First-principles data

With one-shot HSE06 on r2SCAN+rVV10 orbitals and geometries, we obtain for an unsupported (101) nanosheet comprising 4 cationic layers of orthorhombic Pca21-ZrO2 (polar axis c, with 1 × (F⁻ added on the positive face and O replaced by F on the negative face) per 37 Å² cell) (remark: not checked against measurements; the k-mesh can miss a band edge) a surface ionization energy at the positive end of the polarization of 7.57 eV, an ionization energy of the negative polar surface of 8.26 eV, a depth of the conduction band minimum below the vacuum level of the positive polar face of 2.31 eV, an E_vac − E_CBM at the negative polar face of 3.00 eV and a computed band gap Eg (counting any surface states) of 5.3 eV.
With r2SCAN+rVV10, we obtain for an unsupported (011) nanosheet comprising 8 cationic layers of orthorhombic Pca21-Hf0.5Zr0.5O2 (polar axis c, Hf and Zr in alternate planes, with 3 HCl taken up on each face per 37 Å² cell) (remark: the same calculation in HSE06 missed its lab check; it may have no barrier to the lower form; some molecules are loosely bound and turn easily; sensitive to the arrangement of H; only metastable; the k-mesh can miss a band edge) an ionization energy from the bulk VBM at the positive polar surface of 7.77 eV and an ionization energy (IE) from the bulk VBM at the face with negative polarization charge of 9.97 eV.
With r2SCAN+rVV10, we obtain for an unsupported (101) nanosheet comprising 10 cationic layers of orthorhombic Pca21-HfO2 (polar axis c, bare) (remark: not checked against measurements; it may have no barrier to the lower form; only metastable; the k-mesh can miss a band edge) a surface ionization energy at the positive end of the polarization of 3.20 eV, an ionization energy of the negative polar surface of 6.76 eV, a depth of the conduction band minimum below the vacuum level of the positive polar face of 1.62 eV, an E_vac − E_CBM at the negative polar face of 5.18 eV and a computed band gap Eg (counting any surface states) of 1.6 eV.